formula & space group & case & theory & remark & result \\
\hline
Rb$_{3}$Bi & - & (110)-oriented slab, ~10 Å thick & DFT (LDA) & - & calculated bandgap 0.00 eV \\
Al$_{3}$As$_{2}$Sb & Pmn2$_{1}$ & zinc substitutional on aluminum (next to 4 As), dopant: Zn, 4.17% & DFT-HSE06 & - & calculated largest eigenvalue gap in the neighborhood of the Fermi level 1.272 eV; calculated HOMO-LUMO energy gap ΔE$_{HL}$ 0.000 eV \\
K$_{2}$S$_{2}$O$_{5}$ & P2$_{1}$/m & hydrogen substitutional on oxygen (site 1 of 3), site fraction 1/20 & r²SCAN+D3(BJ) & doubtful: it includes the strain energy of another functional's geometry & substitution energy E$_{sub}$ 3.70 eV \\
Al$_{4}$TiO$_{8}$ & C2/m & zinc substitutional on aluminum (4-fold site), site fraction 1/12 & DFT-PBEsol & - & calculated largest eigenvalue gap in the neighborhood of the Fermi level 2.502 eV; calculated HOMO-LUMO energy gap ΔE$_{HL}$ 0.000 eV \\
(001) La$_{2}$Sb surface & Pnma & 5.2 Å thick film & DFT-HSE06 & doubtful: it includes the strain energy of another functional's geometry & γ$_{surf}$ 0.85 J/m2 \\
(001) Ta$_{2}$Al surface & I4$_{1}$/amd & 19.4 Å thick film & r²SCAN+SOC & - & D(E) averaged from about 0.2 eV below to about 0.2 eV above E$_{F}$ 0.511 states/eV per atom \\
(11$\bar{2}$0) NaBeP surface & P$\bar{6}$m2 & 14.6 Å thick film & DFT-HSE06 & - & γ$_{surf}$ 0.97 J/m2 \\
NbVC & P3m1 & neutral niobium-on-vanadium antisite defect (site 2 of 3), 36-atom host supercell & DFT-HSE06 & - & D(E) averaged from about 0.4 eV below to about 0.4 eV above E$_{F}$ 0.332 states/eV per atom \\
Ti5Ge3 & P63/mcm & Co substituting for Ge, 1 in 12 & MACE-MPA-0 (machine-learned potential) & - & substitution energy E$_{sub}$ 1.44 eV \\
Mo3Se4Te2 & Cm & - & r²SCAN+rVV10 & - & mean Se–neighbor distance (3 nearest neighbors) 2.536 Å \\
(110) Cu$_{2}$SiO$_{3}$ surface & Cmc2$_{1}$ & 4.7 Å thick film & DFT-PBEsol & - & E$_{vac}$ − E$_{CBM}$ 4.85 eV \\
Sr$_{4}$Pt$_{2}$Au & R$\bar{3}$m & gallium substitutional on platinum, dopant: Ga, 25% & DFT-PBEsol & - & D(E) averaged from about 0.4 eV below to about 0.4 eV above E$_{F}$ 0.601 states/eV per atom \\
Sn$_{3}$GeSi$_{6}$ & R3m & aluminum substitutional on tin (site 2 of 3), site fraction 1/12 & MACE-MPA-0 (machine-learned potential) & - & substitution energy E$_{sub}$ -0.06 eV \\
SrRuTeO6 & P312 & - & HSE12 & - & calculated largest eigenvalue gap in the neighborhood of the Fermi level 2.546 eV; calculated HOMO-LUMO energy gap ΔE$_{HL}$ 2.546 eV; max. atomic spin moment m$_{s}$ 1.366 μB \\
Li4Rh2AlGa & P-4m2 & - & PET-OMAD-S (machine-learned potential) & - & alloy formation enthalpy from the F$\bar{4}$3m parent compounds Li$_{2}$RhGa and Li$_{2}$RhAl -1.359 meV atom⁻¹ \\
Mo$_{2}$Se$_{3}$Te & - & iodine substitutional on selenium (site 2 of 3) in a sheet, site fraction 1/18 & DFT-r2SCAN & - & cell length a 3.402 Å; cell parameter along the b axis 5.888 Å; vertical height h between the lowest and highest atoms 3.582 Å; average distance from the dopant site to its 3 nearest neighbors 2.765 Å; relative change in area per atom 1.528 % \\
Mn5Si3-type Y$_{5}$Si$_{3}$ & - & bismuth substitutional on silicon, site fraction 1/12 & DFT-PBEsol & - & D(E) averaged from about 0.4 eV below to about 0.4 eV above E$_{F}$ 0.688 states/eV per atom \\
CdSbO$_{2}$Cl & P2$_{1}$/m & - & DFT-r2SCAN & - & hole eff. mass (directional harmonic avg.) 1.187 mₑ \\
ScTi$_{2}$Ga$_{4}$ & I4/mmm & neutral gallium vacancy, 28-atom host supercell & DFT-PBEsol & - & D(E) averaged from about 0.4 eV below to about 0.4 eV above E$_{F}$ 0.844 states/eV per atom \\
KCaAs & P4/nmm & - & DFT-r2SCAN & doubtful: two programs disagree under PBEsol & hole eff. mass (directional harmonic avg.) 2.447 mₑ \\
Mg$_{2}$MnI$_{6}$ & P$\bar{3}$1m & - & DFT-r2SCAN & doubtful & average electron effective mass 1.41 mₑ \\
Mn$_{3}$Co$_{5}$Ni$_{2}$ & P4/mmm & - & DFT-HSE06 & not the ground state & calculated bandgap 0.00 eV \\
Sn$_{3}$Ge$_{4}$ & R$\bar{3}$m & arsenic substitutional on germanium (site 2 of 4), site fraction 1/24 & DFT-HSE06 & - & D(E) averaged from about 0.4 eV below to about 0.4 eV above E$_{F}$ 0.115 states/eV per atom \\
(101) Sm$_{2}$Ti$_{2}$O$_{5}$S$_{2}$ surface & I4/mmm & 3.7 Å thick film & DFT-PBEsol & - & net magnetization 0.91 Bohr magnetons per atom \\